Calculated properties

ZrO2 in space group Pca2₁ (No. 29), in-plane cell vectors of the polar phase's (011) plane scaled by -1% biaxial strain, own orientation of lowest energy
functional: GGA-PBEsol
remark: not checked against measurements
energy relative to the polar Pca21 film: 0.0 meV per formula unit